At the HSE06 hybrid DFT level, Cs2PdAuO4 (Amm2) shows a theoretical bandgap energy of 1.21 eV. At the r2SCAN meta-GGA level, Sc3Ni2Al7 (R-3m) shows a theoretical bandgap energy of 0.00 eV. At the HSE06 hybrid DFT level, Na5Gd4Si4O16F (I-4) shows a theoretical bandgap energy of 6.51 eV. At the HSE06 hybrid DFT level, RbTmMgTe3 (Cmcm) (remark: 4f levels left out) shows a theoretical bandgap energy of 2.38 eV.